DFT results

optB88-vdW predicts that Cs2NbOF5 [I4mm] (remark: doubtful: it includes the strain energy of another functional's geometry) has a formation energy of -3.24 eV/atom. DFT-PBEsol predicts that SrSbBiO6 [P312] has a hole mass (harmonic mean over directions) of 3.714 m_e, a shear modulus (Hill average) of 41.49 GPa, a Young's modulus (Hill average) of 107.6 GPa, an elastic constant C11 of 196.2 GPa and an elastic constant C12 of 98.66 GPa. HSE12s gives GeSi<sub>5</sub> [Imm2, #44] (external pressure of 4 GPa) a theoretical band gap of 1.01 eV. PET-OMat-S (machine-learned potential) gives ordered PbS<sub>0.8</sub>Te<sub>0.2</sub> [R-3m, #166] (under biaxial strain of -1% in the (11-20) plane) a volume of 28.3 Å³/atom. HSEsol gives CaMg<sub>5</sub>P<sub>4</sub> [P-3m1, #164] a theoretical smallest direct gap of 2.734 eV. DFT (r2SCAN) gives Cr<sub>2</sub>InB<sub>2</sub> [Cmmm, #65] a volume of 10.7 Å³/atom. rVV10 gives NbOClBr2 [C2] (-2.4% uniaxial strain along [100]) a volume of 24.7 Å³/atom. r2SCAN+D3(BJ)-ATM gives SrNbF<sub>7</sub> [P2<sub>1</sub>/m, #11] a volume of 13.0 Å³/atom. r2SCAN-L gives GaAl2As3 [P3m1] (on the lattice of InAl2As3) a theoretical smallest direct gap of 0.926 eV. DFT (r2SCAN) gives CoCuGa<sub>2</sub> [I-4m2, #119] a density of states within about 0.2 eV of the Fermi level of 0.341 states/eV per atom, a mean Fermi velocity of 5.210 10⁵ m/s, a shear modulus (Hill average) of 55.41 GPa, a Young's modulus (Hill average) of 148.9 GPa and a Poisson's ratio (Hill average) of 0.343. DFT-PBEsol predicts that ZrAgCu<sub>4</sub> [F-43m, #216] (remark: without LO-TO splitting) has a highest zone-center phonon of 333 cm-1. hybrid DFT (HSE06) predicts that CaLa2Zn [P4/mmm] (-1.6% biaxial strain in the (100) plane) (remark: without LO-TO splitting) has a highest zone-center phonon of 147 cm-1. hybrid DFT (HSE06) predicts that MgIn<sub>2</sub>SnAs<sub>4</sub> [I-42m, #121] (external pressure of 1 GPa) has a theoretical band gap of 0.94 eV. SevenNet-0 (machine-learned potential) gives Ba<sub>3</sub>BeN<sub>2</sub>O [P4/mmm, #123] a lowest optical phonon at the zone centre (negative if imaginary) of 31.98 cm⁻¹. vdW-DF3-opt1 predicts that α-iron disilicide (under uniaxial strain of +2% in the [001] direction, other dimensions fixed) (remark: without LO-TO splitting) has a highest zone-center phonon of 508 cm-1. DFT (LDA) gives Mg<sub>2</sub>Sc<sub>2</sub>N<sub>2</sub>SO [I4/mmm, #139] an electron effective mass of 0.25 m_e. hybrid DFT (HSE06) predicts that WVC2 [P31m] has an elastic constant C33 of 680.1 GPa, an elastic constant C44 of 125.5 GPa, a Poisson's ratio (Hill average) of 0.297, a longitudinal speed of sound in a polycrystal of 7.001 km/s, a transverse speed of sound in a polycrystal of 3.764 km/s and an elastic Debye temperature of 575.3 K. hybrid DFT (HSE06) gives SnGeSi [P3m1] (-2% biaxial strain in the (0001) plane) a theoretical band gap of 0.30 eV. DFT-PBEsol gives WRu<sub>3</sub>Al<sub>2</sub> [P4/mmm, #123] (under biaxial strain of -1% in the (100) plane) (remark: without LO-TO splitting) a highest zone-center phonon of 371 cm-1. DFT (r2SCAN) predicts that CsKO<sub>2</sub>Cl [Cm, #8] has a density of 2.924 g/cm³, a mean distance to the nearest neighbour of 2.337 Å, a lattice constant a of 7.456 Å, a lattice constant b of 4.783 Å, a lattice constant c of 7.949 Å and a β of the conventional cell of 106.4 °. DFT (r2SCAN) gives CuGaC<sub>4</sub>P<sub>2</sub>N<sub>2</sub> [Cmm2, #35] a mean distance from P to its nearest neighbour of 1.544 Å. DFT (r2SCAN) predicts that Li<sub>2</sub>RhSb [F-43m, #216] has a density of 6.563 g/cm³, a mean distance to the nearest neighbour of 2.696 Å, a lattice constant a of 6.227 Å and a mean distance from the Rh site to its 8 nearest neighbours of 2.696 Å. hybrid DFT (HSE06) predicts that FeGaO3 [P63/mmc] (remark: not the ground state) has a largest spin moment on one atom of 4.237 μB. In the lab, FeGaO3 (Pc2_1n, Pna21) shows an ordered moment of 3.9 μB (for Fe, Fe1 site). mBEEF gives LuAlWO<sub>6</sub> [P312, #149] a hole mass (harmonic mean over directions) of 1.797 m_e.